DFT results

Crystal  System  Method  Remark  Result
an isolated pair of neutral Na and Te atoms  lowest electronic state found, relative to the separate atoms  scalar-relativistic Hartree-Fock  not checked against measurements  interaction energy at a separation of 1.3 Å 29.73 eV; interaction energy at a separation of 1.4 Å 20.90 eV; interaction energy at a separation of 1.5 Å 14.92 eV; interaction energy at a separation of 1.6 Å 10.67 eV; interaction energy at a separation of 1.8 Å 5.239 eV; interaction energy at a separation of 2 Å 2.220 eV
isolated neutral Cu–Os atom pair  zero of energy at infinitely separated atoms, lowest electronic state obtained  scalar-relativistic Hartree-Fock  not checked against measurements; lacks spin-orbit coupling, which matters here  interaction energy at a separation of 1 Å 154.1 eV; interaction energy at a separation of 1.1 Å 96.22 eV; interaction energy at a separation of 1.2 Å 61.36 eV; interaction energy at a separation of 1.3 Å 40.10 eV; interaction energy at a separation of 1.4 Å 27.05 eV; interaction energy at a separation of 1.5 Å 17.76 eV
isolated neutral Nb–Hf atom pair  zero of energy at infinitely separated atoms, lowest electronic state obtained  scalar-relativistic CCSD(T)  not checked against measurements; lacks spin-orbit coupling, which matters here; less sure, as one determinant describes the pair poorly  interaction energy at a separation of 1.8 Å 0.073 eV
isolated neutral Li–K atom pair  zero of energy at infinitely separated atoms, lowest electronic state obtained  scalar-relativistic MP2  not checked against measurements  interaction energy at a separation of 0.05 Å 11633.6 eV; interaction energy at a separation of 0.07 Å 7421.6 eV; interaction energy at a separation of 0.1 Å 4421.1 eV; interaction energy at a separation of 0.125 Å 3125.2 eV; interaction energy at a separation of 0.15 Å 2327.4 eV; interaction energy at a separation of 0.2 Å 1433.0 eV